We ran GGA-PBEsol on ordered Hf0.5Zr0.5SiO4 (I-4m2, #119) and found that its E_form is -3.2 eV atom⁻¹. We ran DFT-LDA on In3PAs2 (Pmm2, #25) (remark: doubtful: it includes the strain energy of another functional's geometry) and found that its E_form is -0.2 eV atom⁻¹. We ran DFT-LDA on MgTaRuIr (F-43m, #216) and found that its E_form is -0.5 eV atom⁻¹. When Bi2S2Se (R-3m, #166) is calculated with r²SCAN+D3(BJ), the E_form is -0.5 eV atom⁻¹.